Calculated properties

- rhombohedral Be₁₅Co₈Hf₆ (R3m), double counting: fixed, bands: pbesol, kelvin: 600: PBEsol+DMFT at 600 K with a fixed double counting, paramagnetic paramagnet's gap by DMFT 0.0 eV, mass enhancement by DMFT 1.30, electronic heat capacity coefficient γ by DMFT, per formula unit 72.6 mJ/(mol K²), lasting local moment by DMFT 0.57 μB, instantaneous local moment by DMFT 1.506 μB
- tetragonal NbO₄Sr₂ (I4/mmm), u: 3.1, double counting: following, bands: pbesol, kelvin: 600: PBEsol+DMFT at 600 K with U = 3.1 eV, paramagnetic paramagnet's gap by DMFT 0.0 eV, mass enhancement by DMFT 1.40, electronic heat capacity coefficient γ by DMFT, per formula unit 13.7 mJ/(mol K²), paramagnet's largest lasting local moment along one axis by DMFT 0.37 μB, largest instantaneous local moment along one axis by DMFT 1.49 μB
- orthorhombic Mn₂NZn (Cmcm), double counting: fixed, bands: r2scan, kelvin: 600: r2SCAN+DMFT at 600 K with no U on the anions and a fixed double counting, paramagnetic paramagnet's gap by DMFT 0.0 eV, paramagnet's largest lasting local moment along one axis by DMFT 2.26 μB, largest instantaneous local moment along one axis by DMFT 2.83 μB
- cubic CCo₃Nb₃ (Fd3̄m), u: 4.3, double counting: fixed, bands: pbesol, kelvin: 600: PBEsol+DMFT at 600 K with U = 4.3 eV and a fixed double counting, paramagnetic paramagnet's gap by DMFT 0.0 eV, mass enhancement by DMFT 1.34, electronic heat capacity coefficient γ by DMFT, per formula unit 22.2 mJ/(mol K²), paramagnet's largest lasting local moment along one axis by DMFT 0.35 μB, largest instantaneous local moment along one axis by DMFT 1.73 μB